At the PBE level, ZnSiN2 (zinc silicon nitride) (#156) (remark: without LO-TO splitting) shows a highest Γ-point phonon frequency of 988 1/cm.